Simulation summary

r²SCAN+rVV10 gives the band of the wag of CH2 bonded to C and N (mixed with the umbrella of CH3 bonded to C; 3 modes per cell) at the reacting site after the step Hf(NEtMe)4 → Hf(NEtMe)3* + NEtMe* on p(2×2) buckled-dimer reconstruction of clean Si(100) (A_cell = 1.2 nm²) (remark: the product may have lower forms) a harmonic wavenumber (intensity-weighted mean) of 1376 cm-1 and a harmonic wavenumber with D in place of H of 1128 cm-1.
r²SCAN+rVV10 gives the band of the umbrella of CH3 bonded to N (mixed with the antisymmetric deformation of CH3 bonded to N; 4 modes per cell) at the reacting site before the step O-H* + O-Hf(C5H5)(NMe2)2* → (O)2Hf(C5H5)(NMe2)* + HNMe2 (earlier: HfCp(NMe2)3 binds at O-H and loses NMe2 as HNMe2) on amorphous SiO2 surface model (OH coverage = 4.1 nm⁻²) (A_cell = 1.5 nm²) (remark: such values missed their lab check in r2SCAN+rVV10; one small patch, and a learned potential made the glass) a harmonic wavenumber (intensity-weighted mean) of 1444 cm-1 and a harmonic wavenumber with D in place of H of 1075 cm-1.
PBEsol at r²SCAN's lattice predicts that interstitial N next to a Si-on-Hf substitution in monoclinic HfO2 (charge -1, at a 4-fold site of O, C1 symmetry, local vibrational mode: the 3rd highest of 4, mainly a stretch of O-Si) (remark: its lab check passed, but had no case like this) has a harmonic wavenumber of 863 cm-1.